Calculated properties

Within r2SCAN meta-GGA, orthorhombic O4 Ta1 W1 (space group #31) is found to have a volume of 11.4 Å³ per atom.

SbVO4 (space group Pbcn) was studied in r2SCAN meta-GGA, where its volume equals 13.3 Å³ per atom.

trigonal Ca3 O9 Sc1 Ti2 (space group #164) was studied in r2SCAN meta-GGA, where its volume equals 12.1 Å³ per atom.

monoclinic Al5 Ni1 Ti1 (space group #8) was studied in EAM (force field), where its volume equals 16.1 Å³ per atom.